| Formula | Space group | Case | Method | Remark | Result |
|---|---|---|---|---|---|
| Ti3W3Au2 | R32 | - | DFT-r2SCAN | - | density of states within about 0.2 eV of the Fermi level 0.902 states/eV per atom |
| tetragonal Ti2W2CN | No. 119 | - | DFT-PBEsol | - | density of states within about 0.2 eV of the Fermi level 0.714 states/eV per atom; shear modulus (Hill average) 98.89 GPa; Young's modulus (Hill average) 260.1 GPa; elastic constant C11 468.7 GPa; elastic constant C12 210.4 GPa; elastic constant C13 148.8 GPa |
| Ti3Pt | Pm-3n | - | DFT (LDA) | - | density of states within about 0.2 eV of the Fermi level 1.188 states/eV per atom |
| trigonal Pt2LiB | No. 164 | - | mBEEF | - | density of states within about 0.2 eV of the Fermi level 0.260 states/eV per atom; mean Fermi velocity 5.891 10⁵ m/s |
| hexagonal Hf3AuAl3Si2 | No. 189 | - | SCAN+rVV10 | - | density of states within about 0.2 eV of the Fermi level 0.476 states/eV per atom |
| tetragonal AgZr2Au3 | No. 123 | - | DFT (LDA) | - | density of states within about 0.2 eV of the Fermi level 0.870 states/eV per atom |
| trigonal BaNiBiO6 | No. 149 | in the unit cell of BaPtBiO6 | DFT-PBEsol | - | density of states within about 0.2 eV of the Fermi level 0.915 states/eV per atom; spin polarisation near the Fermi level -81.84 %; largest spin moment on one atom 0.278 μB |
| tetragonal SrTiPt2Ga | No. 119 | -0.5% (001) biaxial strain | HISS | - | density of states within about 0.2 eV of the Fermi level 0.677 states/eV per atom; energy relative to the unstrained cell 0.515 meV/atom; mean in-plane stress, positive in tension -0.568 GPa |
| tetragonal HfRhPtIn | No. 119 | - | DFT-HSE06 | - | density of states within about 0.2 eV of the Fermi level 0.128 states/eV per atom |
| tetragonal Ru3PtGeSi3 | No. 99 | - | DFT-HSE06 | - | density of states within about 0.2 eV of the Fermi level 0.244 states/eV per atom |
| tetragonal Mg2AuRh | No. 123 | - | optB88-vdW | - | density of states within about 0.2 eV of the Fermi level 0.289 states/eV per atom |
| Zr2TaIr | P42/mmc | on the lattice of Ti2TaIr | r2SCAN+rVV10+SOC | - | density of states within about 0.2 eV of the Fermi level 0.722 states/eV per atom |
| tetragonal Ca2Rh | No. 140 | - | DFT (LDA) | - | density of states within about 0.2 eV of the Fermi level 0.570 states/eV per atom |
| Pd2Sn3 | P-3m1 | - | HISS | - | density of states within about 0.2 eV of the Fermi level 0.351 states/eV per atom |
| monoclinic MnRuAs4 | No. 10 | - | PBEsol+SOC | - | density of states within about 0.2 eV of the Fermi level 0.314 states/eV per atom; largest spin moment on one atom 1.085 μB; largest orbital moment on one atom, in size 0.029 μB |
| orthorhombic TiNbPd4 | No. 47 | - | DFT-PBEsol | - | density of states within about 0.2 eV of the Fermi level 0.721 states/eV per atom; shear modulus (Hill average) 71.68 GPa; Young's modulus (Hill average) 192.6 GPa; Drude plasma energy (mean over directions) 4.975 eV; resistivity times mean free path, ρλ (mean over directions) 9.503 10⁻¹⁶ Ω m²; Poisson's ratio (Hill average) 0.343 |
| ZrGa2-type TiAl2 | - | - | DFT-PBEsol | - | density of states within about 0.2 eV of the Fermi level 0.432 states/eV per atom |
| Hf3Te2 | I4/mmm | - | r2SCAN+D3(BJ) | - | density of states within about 0.2 eV of the Fermi level 0.434 states/eV per atom |
| rhombohedral CaLa2Ir | No. 166 | - | BLYP | - | density of states within about 0.2 eV of the Fermi level 1.063 states/eV per atom; mean Fermi velocity 2.939 10⁵ m/s |
| hexagonal BaCu2Al | No. 194 | - | MS0 | - | density of states within about 0.2 eV of the Fermi level 0.522 states/eV per atom |
| trigonal SrMgAg2In2 | No. 164 | - | SG4 | - | density of states within about 0.2 eV of the Fermi level 0.427 states/eV per atom |
| cubic IrRu7 | No. 225 | - | HSE03 | - | density of states within about 0.2 eV of the Fermi level 0.835 states/eV per atom |
| hexagonal ZrAgAl | No. 187 | under uniaxial strain of -1.5% in the [0001] direction | DFT-PBEsol | - | density of states within about 0.2 eV of the Fermi level 0.727 states/eV per atom; mean Fermi velocity 3.492 10⁵ m/s; energy relative to the unstrained cell 1.075 meV/atom; uniaxial stress, positive in tension -0.939 GPa |
| orthorhombic LaHfNi2 | No. 38 | - | DFT-PBEsol | - | density of states within about 0.2 eV of the Fermi level 0.760 states/eV per atom; mean Fermi velocity 3.479 10⁵ m/s; shear modulus (Hill average) 29.66 GPa; Young's modulus (Hill average) 80.23 GPa; Drude plasma energy (mean over directions) 4.057 eV; resistivity times mean free path, ρλ (mean over directions) 12.70 10⁻¹⁶ Ω m² |
| tetragonal RuAuZn2 | No. 123 | - | DFT (LDA) | - | density of states within about 0.2 eV of the Fermi level 0.395 states/eV per atom; mean Fermi velocity 5.157 10⁵ m/s |
| orthorhombic RuCu2Al | No. 47 | - | DFT-r2SCAN | - | density of states within about 0.2 eV of the Fermi level 0.327 states/eV per atom; mean Fermi velocity 5.341 10⁵ m/s; Drude plasma energy (mean over directions) 4.931 eV; resistivity times mean free path, ρλ (mean over directions) 13.50 10⁻¹⁶ Ω m² |
| CrB-type VB | No. 63 | - | DFT-HSE06 | - | density of states within about 0.2 eV of the Fermi level 0.222 states/eV per atom; mean Fermi velocity 4.708 10⁵ m/s |
| cubic MgTiCu4 | No. 216 | - | r2SCAN-L | - | density of states within about 0.2 eV of the Fermi level 0.566 states/eV per atom |
| In4AlAs3Sb2 | R3m | +0.75% biaxial strain in the (0001) plane | AM05 | - | density of states within about 0.2 eV of the Fermi level 0.041 states/eV per atom |
| orthorhombic Cu2Ni | No. 63 | - | DFT-PBEsol | - | density of states within about 0.2 eV of the Fermi level 0.481 states/eV per atom; Drude plasma energy (mean over directions) 5.055 eV; resistivity times mean free path, ρλ (mean over directions) 10.43 10⁻¹⁶ Ω m² |
| cubic RuRhInSn | No. 216 | - | DFT-r2SCAN | - | density of states within about 0.2 eV of the Fermi level 0.511 states/eV per atom; mean Fermi velocity 3.748 10⁵ m/s |
| cubic CrAl | No. 221 | - | rSCAN | not the ground state | density of states within about 0.2 eV of the Fermi level 0.324 states/eV per atom; mean Fermi velocity 4.291 10⁵ m/s; spin polarisation near the Fermi level -57.20 %; largest spin moment on one atom 2.608 μB |